Calculated properties

Se-doped ZnO (P63mc, 6.25% of O sites substituted, 2.6×10²¹ cm⁻³) (periodic array of neutral dopants, at the undoped r2SCAN lattice, no spin-orbit coupling) was studied in TASK on r2SCAN geometries (remark: not checked against measurements; the valence band edge is ill-defined), where its theoretical mean energy of the lowest impurity band in the gap (above the valence band edge) equals 0.06 eV, its theoretical bottom of the lowest impurity band in the gap (above the valence band edge) equals -0.13 eV, its theoretical top of the lowest impurity band in the gap (above the valence band edge) equals 0.64 eV, its filling of the lowest impurity band in the gap equals 100 %, its share on Se of the lowest impurity band in the gap equals 25 % and its share on Se's neighbors of the lowest impurity band in the gap equals 22 %.